Relaxed structures from a DFT study of CH3 adsorbed on Al-terminated Al3Ti(110) precovered with 3.6 CH3CH(CH3)O per nm²

They can include metastable forms and reference structures, such as a clean host or a free molecule. Learned potentials proposed many of the starting structures, and made any amorphous part.

A slab (Al66C16H38O5Ti18), relaxed in rev-vdW-DF2 with the first 48 atoms held:
143
Lattice="10.842 0 0 -2.7105 12.9145 0 0 0 25" pbc="T T F"
Al 1.355 2.152 6
Al 4.066 2.152 6
Al 6.776 2.152 6
Al 9.487 2.152 6
Al -1.355 6.457 6
Al 1.355 6.457 6
Al 4.066 6.457 6
Al 6.776 6.457 6
Al -1.355 10.762 6
Al 1.355 10.762 6
Al 4.066 10.762 6
Al 6.776 10.762 6
Al 0 0 7.355
Ti 2.711 0 7.355
Al 5.421 0 7.355
Ti 8.132 0 7.355
Ti 0 4.305 7.355
Al 2.71 4.305 7.355
Ti 5.421 4.305 7.355
Al 8.132 4.305 7.355
Al 0 8.61 7.355
Ti 2.711 8.61 7.355
Al 5.421 8.61 7.355
Ti 8.131 8.61 7.355
Al 1.355 2.152 8.71
Al 4.066 2.152 8.71
Al 6.776 2.152 8.71
Al 9.487 2.152 8.71
Al -1.355 6.457 8.71
Al 1.355 6.457 8.71
Al 4.066 6.457 8.71
Al 6.776 6.457 8.71
Al -1.355 10.762 8.71
Al 1.355 10.762 8.71
Al 4.066 10.762 8.71
Al 6.776 10.762 8.71
Ti 0 0 10.066
Al 2.711 0 10.066
Ti 5.421 0 10.066
Al 8.132 0 10.066
Al 0 4.305 10.066
Ti 2.71 4.305 10.066
Al 5.421 4.305 10.066
Ti 8.132 4.305 10.066
Ti 0 8.61 10.066
Al 2.711 8.61 10.066
Ti 5.421 8.61 10.066
Al 8.131 8.61 10.066
Al 1.355 2.123 11.427
Al 4.076 2.148 11.43
Al 9.5 2.122 11.422
Al 6.774 2.157 11.419
Al -1.346 6.465 11.421
Al 1.333 6.467 11.423
Al 4.057 6.473 11.41
Al 6.775 6.477 11.416
Al 1.37 10.772 11.385
Al 4.05 10.777 11.391
Al 6.765 10.763 11.367
Al -1.348 10.756 11.451
Ti -0.003 4.287 12.745
Ti 5.416 4.332 12.715
Ti 2.709 8.618 12.698
Ti 8.112 8.651 12.737
Ti 5.429 12.882 12.749
Al 5.431 0.018 12.815
Al 5.403 8.607 12.845
Ti 0.014 12.872 12.755
Al 0 8.671 12.913
Al -2.691 12.834 12.883
Al 2.718 4.28 13.082
Al 8.113 4.297 13.068
Al 9.38 6.567 14.049
Al 6.758 10.751 13.991
Al 4.003 2.036 14.104
Al 6.835 2.045 14.09
Al 1.355 2.066 14.128
Al 9.477 2.116 14.114
Al 1.442 6.538 14.067
Al 4.06 6.493 14.117
Al 6.767 6.498 14.123
Al 4.096 10.74 14.072
Al 1.394 10.823 14.095
Al -1.355 10.742 14.361
O -0.029 6.158 15.21
O 5.428 2.274 15.373
O 2.793 10.883 15.445
O -0.031 1.938 15.48
O 5.41 6.68 15.481
H 5.341 4.296 15.88
H 5.339 8.666 16.09
H 3.27 12.799 16.102
H 8.114 12.859 16.062
C 5.417 3.325 16.402
H 1.04 4.014 16.389
C -1.384 10.482 16.374
H 7.581 3.433 16.523
C 2.967 11.832 16.549
C -0.059 0.937 16.55
C -0.139 5.806 16.628
C 5.395 7.663 16.562
H 0.875 12.364 16.58
H 8.619 0.907 16.662
H 3.277 3.173 16.687
H -1.085 5.24 16.717
H 7.553 7.704 16.69
H -0.567 9.8 16.657
H 8.509 10.028 16.702
H 2.082 1.062 16.846
H 3.244 7.593 16.824
H 1.979 5.454 16.89
H 5.013 11.185 16.904
H -1.233 11.414 16.935
C 1.024 4.917 17.014
H -1.058 7.705 17.145
C 6.713 3.276 17.185
C 9.486 1.062 17.324
C 4.2 3.13 17.284
H 0.713 7.664 17.339
C 1.648 11.999 17.272
C 1.157 1.128 17.437
C 4.16 7.43 17.414
C 6.686 7.55 17.351
C -0.213 7.077 17.455
C 4.07 11.319 17.46
H 6.826 2.304 17.692
H 1.313 11.039 17.696
H 9.408 2.058 17.788
H 4.241 2.157 17.798
H 4.155 6.399 17.804
H 6.77 6.555 17.818
H 1.124 2.109 17.933
H 6.719 4.07 17.948
H 3.778 10.356 17.904
H 4.151 3.926 18.044
H 9.449 0.3 18.118
H 0.935 4.616 18.07
H 6.721 8.315 18.142
H 1.751 12.726 18.093
H 1.19 0.347 18.211
H 4.145 8.122 18.269
H 4.255 12.039 18.273
H -0.337 6.83 18.521

A slab (Al66C16H38O5Ti18), relaxed in rev-vdW-DF2 with the first 48 atoms held:
143
Lattice="10.842 0 0 -2.7105 12.9145 0 0 0 25" pbc="T T F"
Al 1.355 2.152 6
Al 4.066 2.152 6
Al 6.776 2.152 6
Al 9.487 2.152 6
Al -1.355 6.457 6
Al 1.355 6.457 6
Al 4.066 6.457 6
Al 6.776 6.457 6
Al -1.355 10.762 6
Al 1.355 10.762 6
Al 4.066 10.762 6
Al 6.776 10.762 6
Al 0 0 7.355
Ti 2.711 0 7.355
Al 5.421 0 7.355
Ti 8.132 0 7.355
Ti 0 4.305 7.355
Al 2.71 4.305 7.355
Ti 5.421 4.305 7.355
Al 8.132 4.305 7.355
Al 0 8.61 7.355
Ti 2.711 8.61 7.355
Al 5.421 8.61 7.355
Ti 8.131 8.61 7.355
Al 1.355 2.152 8.71
Al 4.066 2.152 8.71
Al 6.776 2.152 8.71
Al 9.487 2.152 8.71
Al -1.355 6.457 8.71
Al 1.355 6.457 8.71
Al 4.066 6.457 8.71
Al 6.776 6.457 8.71
Al -1.355 10.762 8.71
Al 1.355 10.762 8.71
Al 4.066 10.762 8.71
Al 6.776 10.762 8.71
Ti 0 0 10.066
Al 2.711 0 10.066
Ti 5.421 0 10.066
Al 8.132 0 10.066
Al 0 4.305 10.066
Ti 2.71 4.305 10.066
Al 5.421 4.305 10.066
Ti 8.132 4.305 10.066
Ti 0 8.61 10.066
Al 2.711 8.61 10.066
Ti 5.421 8.61 10.066
Al 8.131 8.61 10.066
Al 1.361 2.134 11.409
Al 4.086 2.141 11.408
Al 6.767 2.144 11.434
Al 9.487 2.128 11.415
Al -1.354 6.452 11.422
Al 1.344 6.46 11.422
Al 4.066 6.485 11.423
Al 6.763 6.485 11.421
Al -1.339 10.749 11.401
Al 1.34 10.754 11.374
Al 6.79 10.763 11.375
Al 4.058 10.771 11.454
Ti 0 4.275 12.712
Ti 5.419 4.319 12.741
Ti 2.703 8.642 12.749
Ti -0.002 12.907 12.697
Ti 5.439 12.876 12.744
Al -0.004 8.591 12.82
Ti 8.123 8.635 12.751
Al 5.399 8.686 12.891
Al -2.691 12.899 12.857
Al 2.71 12.857 12.905
Al 2.696 4.323 13.071
Al 8.143 4.31 13.07
Al 3.967 2.073 14.033
Al 6.788 10.768 14.004
Al 6.865 2.048 14.086
Al 1.349 2.118 14.117
Al 9.484 2.11 14.115
Al 4.064 6.517 14.12
Al 6.786 6.502 14.108
Al 1.419 6.558 14.091
Al 9.432 6.564 14.098
Al -1.394 10.721 14.094
Al 1.354 10.695 14.054
Al 4.067 10.808 14.375
O 5.389 2.44 15.221
O 0.009 6.324 15.37
O -0.014 10.768 15.398
O -0.006 1.949 15.485
O 5.439 6.652 15.473
H -0.139 4.309 15.885
H 5.324 8.641 16.047
H 8.03 12.882 16.085
C -0.02 5.277 16.404
C 4.024 11.11 16.39
H 6.339 4.601 16.482
H 2.142 5.091 16.492
C 5.411 7.654 16.54
C -0.018 0.966 16.562
C 5.231 2.755 16.642
H 0.477 8.377 16.648
H 2.14 0.839 16.669
H 4.261 3.283 16.717
H 8.692 5.489 16.718
H 7.568 7.727 16.66
H 1.922 9.422 16.65
H 3.089 11.612 16.688
H 4.862 11.761 16.684
H 8.684 1.137 16.837
H 3.272 7.473 16.81
C 0.037 10.483 16.831
H -1.809 9.368 16.89
H 4.411 0.786 17.041
H 7.326 3.188 16.966
H 4.095 10.18 16.975
C 6.348 3.681 17.081
C 0.926 9.28 17.09
H -2.027 11.116 17.147
C 1.29 5.275 17.168
C 1.289 1.062 17.33
C 9.625 5.52 17.301
C 6.704 7.606 17.33
H 0.479 11.382 17.302
H 6.15 0.941 17.392
C 9.606 1.204 17.437
C 5.182 1.462 17.439
C 4.193 7.397 17.407
C -1.369 10.261 17.359
H 1.419 2.078 17.738
H 1.447 6.234 17.685
H 4.246 6.388 17.848
H -1.143 6.501 17.796
H 9.654 2.2 17.905
H 1.275 4.473 17.922
H 6.803 6.653 17.871
H 6.221 3.948 18.142
H 9.567 4.739 18.076
H 6.723 8.428 18.063
H 1.302 0.347 18.167
H 9.549 0.444 18.232
H 4.135 8.134 18.223
H 1.048 9.127 18.175
H -1.343 10.105 18.449
H 4.95 1.673 18.495

A slab (Al66C16H38O5Ti18), relaxed in rev-vdW-DF2 with the first 48 atoms held:
143
Lattice="10.842 0 0 -2.7105 12.9145 0 0 0 25" pbc="T T F"
Al 1.355 2.152 6
Al 4.066 2.152 6
Al 6.776 2.152 6
Al 9.487 2.152 6
Al -1.355 6.457 6
Al 1.355 6.457 6
Al 4.066 6.457 6
Al 6.776 6.457 6
Al -1.355 10.762 6
Al 1.355 10.762 6
Al 4.066 10.762 6
Al 6.776 10.762 6
Al 0 0 7.355
Ti 2.711 0 7.355
Al 5.421 0 7.355
Ti 8.132 0 7.355
Ti 0 4.305 7.355
Al 2.71 4.305 7.355
Ti 5.421 4.305 7.355
Al 8.132 4.305 7.355
Al 0 8.61 7.355
Ti 2.711 8.61 7.355
Al 5.421 8.61 7.355
Ti 8.131 8.61 7.355
Al 1.355 2.152 8.71
Al 4.066 2.152 8.71
Al 6.776 2.152 8.71
Al 9.487 2.152 8.71
Al -1.355 6.457 8.71
Al 1.355 6.457 8.71
Al 4.066 6.457 8.71
Al 6.776 6.457 8.71
Al -1.355 10.762 8.71
Al 1.355 10.762 8.71
Al 4.066 10.762 8.71
Al 6.776 10.762 8.71
Ti 0 0 10.066
Al 2.711 0 10.066
Ti 5.421 0 10.066
Al 8.132 0 10.066
Al 0 4.305 10.066
Ti 2.71 4.305 10.066
Al 5.421 4.305 10.066
Ti 8.132 4.305 10.066
Ti 0 8.61 10.066
Al 2.711 8.61 10.066
Ti 5.421 8.61 10.066
Al 8.131 8.61 10.066
Al 6.777 2.149 11.423
Al 1.352 2.181 11.419
Al 4.055 2.181 11.426
Al 9.472 2.156 11.416
Al 6.788 6.443 11.398
Al 9.472 6.444 11.38
Al 4.076 6.453 11.36
Al 4.068 10.744 11.419
Al 6.78 10.748 11.415
Al -1.336 10.752 11.412
Al 1.348 10.758 11.434
Al 1.35 6.463 11.454
Ti 2.704 0.017 12.737
Ti 2.73 8.574 12.739
Ti 8.129 8.6 12.691
Ti 5.416 12.899 12.749
Ti -0.01 4.345 12.751
Ti 5.411 4.338 12.759
Al 8.124 4.295 12.821
Al 5.44 8.611 12.845
Al 2.691 4.376 12.887
Al 0.005 8.56 12.911
Al 5.412 0 13.05
Al 10.835 0.003 13.046
Al 4.099 6.479 13.977
Al -1.461 10.674 14.04
Al 1.35 2.192 14.111
Al 4.047 2.191 14.13
Al 6.69 2.241 14.079
Al 9.57 2.255 14.054
Al 9.488 6.437 14.068
Al 6.775 6.457 14.101
Al 1.439 10.655 14.092
Al 4.061 10.729 14.125
Al 6.761 10.712 14.131
Al 1.37 6.452 14.359
O 8.149 1.835 15.246
O -0.039 11.034 15.23
O 8.14 6.382 15.444
O 2.672 2.328 15.497
O 5.397 10.504 15.498
H 5.263 8.488 15.99
H 2.591 4.322 16.064
H 6.396 4.512 16.284
H 8.877 4.666 16.338
C 1.589 6.669 16.372
H 3.703 0.244 16.479
C 5.35 9.46 16.521
H 6.523 12.553 16.478
H 10.334 1.041 16.565
C 2.605 3.335 16.56
C 8.266 5.544 16.635
H 1.218 7.673 16.634
C -0.214 11.373 16.643
H 4.048 12.859 16.573
C 8.213 1.529 16.678
H 0.44 3.283 16.713
H 2.648 6.63 16.68
H 7.502 9.28 16.663
H -1.162 11.943 16.69
H 4.746 3.312 16.823
H 3.207 9.64 16.77
H 6.05 1.55 16.896
C 9.396 0.617 16.954
H 1.031 5.93 16.966
H -1.102 9.428 17.028
H 1.886 11.708 17.032
C 6.905 0.895 17.109
C 6.896 5.078 17.085
C 0.932 12.254 17.098
H 8.357 2.497 17.195
H 6.257 5.94 17.343
H -0.903 6.737 17.334
C 6.641 9.485 17.317
C 1.325 3.141 17.354
C 3.838 3.232 17.436
C 4.119 9.665 17.386
H 0.621 9.554 17.471
C -0.338 10.094 17.455
C 8.992 6.332 17.711
H 1.296 2.128 17.788
H 6.783 10.464 17.802
H 4.172 10.631 17.915
H 9.507 0.47 18.04
H 3.857 2.277 17.983
H 6.98 4.434 17.975
H 8.368 7.169 18.059
H 6.614 8.712 18.102
H 4.04 8.859 18.132
H 0.782 12.554 18.148
H 6.92 0.691 18.192
H 1.274 3.874 18.173
H 3.85 4.057 18.166
H -0.621 10.327 18.494
H 9.216 5.683 18.573

A slab (Al66C15H35O5Ti18), relaxed in rev-vdW-DF2 with the first 48 atoms held:
139
Lattice="10.842 0 0 -2.7105 12.9145 0 0 0 25" pbc="T T F"
Al 1.355 2.152 6
Al 4.066 2.152 6
Al 6.776 2.152 6
Al 9.487 2.152 6
Al -1.355 6.457 6
Al 1.355 6.457 6
Al 4.066 6.457 6
Al 6.776 6.457 6
Al -1.355 10.762 6
Al 1.355 10.762 6
Al 4.066 10.762 6
Al 6.776 10.762 6
Al 0 0 7.355
Ti 2.711 0 7.355
Al 5.421 0 7.355
Ti 8.132 0 7.355
Ti 0 4.305 7.355
Al 2.71 4.305 7.355
Ti 5.421 4.305 7.355
Al 8.132 4.305 7.355
Al 0 8.61 7.355
Ti 2.711 8.61 7.355
Al 5.421 8.61 7.355
Ti 8.131 8.61 7.355
Al 1.355 2.152 8.71
Al 4.066 2.152 8.71
Al 6.776 2.152 8.71
Al 9.487 2.152 8.71
Al -1.355 6.457 8.71
Al 1.355 6.457 8.71
Al 4.066 6.457 8.71
Al 6.776 6.457 8.71
Al -1.355 10.762 8.71
Al 1.355 10.762 8.71
Al 4.066 10.762 8.71
Al 6.776 10.762 8.71
Ti 0 0 10.066
Al 2.711 0 10.066
Ti 5.421 0 10.066
Al 8.132 0 10.066
Al 0 4.305 10.066
Ti 2.71 4.305 10.066
Al 5.421 4.305 10.066
Ti 8.132 4.305 10.066
Ti 0 8.61 10.066
Al 2.711 8.61 10.066
Ti 5.421 8.61 10.066
Al 8.131 8.61 10.066
Al 1.351 2.126 11.42
Al 4.074 2.149 11.424
Al 9.491 2.126 11.424
Al 6.768 2.151 11.428
Al -1.343 6.461 11.41
Al 1.339 6.462 11.424
Al 4.064 6.479 11.415
Al 6.777 6.479 11.417
Al -1.348 10.761 11.408
Al 1.367 10.771 11.403
Al 4.053 10.776 11.402
Al 6.771 10.765 11.404
Ti -0.001 4.275 12.743
Ti 5.418 4.335 12.717
Ti 2.711 8.614 12.701
Al 5.42 0.004 12.826
Ti 8.127 8.65 12.765
Ti -0.002 12.882 12.761
Ti 5.425 12.882 12.764
Al 8.134 12.882 12.842
Al 0.008 8.622 12.875
Al 5.41 8.634 12.86
Al 2.72 4.289 13.088
Al 8.117 4.28 13.069
Al 9.391 6.533 14.038
Al 4.014 2.044 14.095
Al 6.839 2.038 14.104
Al 1.363 2.091 14.125
Al 9.493 2.1 14.133
Al 1.44 6.538 14.076
Al 4.068 6.502 14.125
Al 6.769 6.488 14.123
Al -1.358 10.775 14.071
Al 1.337 10.753 14.101
Al 4.071 10.77 14.108
Al 6.779 10.774 14.064
O -0.033 6.217 15.237
O 5.428 2.267 15.381
O 0.018 1.91 15.493
O 5.428 6.7 15.491
O 2.696 10.843 15.452
H 5.328 4.286 15.898
H 5.442 8.705 16.043
H 7.985 12.82 16.023
H 2.387 12.75 16.225
C 5.401 3.312 16.415
C -0.012 0.881 16.534
C 5.443 7.714 16.543
H 2.148 0.699 16.606
H 7.564 3.432 16.564
C 2.616 11.737 16.609
H 4.758 12.08 16.635
H 3.255 3.166 16.672
H 0.677 4.138 16.734
C -0.157 6.132 16.69
H 7.602 7.689 16.712
H 3.29 7.72 16.755
H -0.721 8.223 16.849
H 8.709 1.143 16.855
H -1.185 5.766 16.878
H 1.873 5.443 16.993
H 0.537 11.214 16.956
H 1.017 7.911 17.073
C 6.689 3.264 17.214
C 0.843 5.116 17.211
C 1.303 0.876 17.29
C 4.172 3.107 17.279
C 0.008 7.523 17.284
C 3.958 11.756 17.319
C 9.641 1.148 17.438
C 4.185 7.567 17.38
C 6.718 7.568 17.356
C 1.49 11.255 17.508
H 6.802 2.29 17.715
H 4.208 10.753 17.7
H 1.457 1.835 17.809
H 4.202 2.124 17.775
H 4.137 6.563 17.832
H 6.76 6.576 17.837
H 9.744 2.128 17.931
H 1.714 10.249 17.896
H 1.299 0.069 18.04
H 6.681 4.053 17.982
H 4.117 3.89 18.052
H 6.76 8.341 18.14
H 9.566 0.369 18.212
H 4.17 8.315 18.188
H 3.928 12.455 18.17
H 0.741 5.003 18.302
H -0.135 7.496 18.375
H 1.362 11.941 18.361
